How well do first-principles methods describe CeRu4As12 (Im-3)?

Band gap
- calculated, r²SCAN: 0.00 eV
- calculated, HSE06: 0.00 eV
- experiment: 0.1 eV (optical gap, filled skutterudite, optical)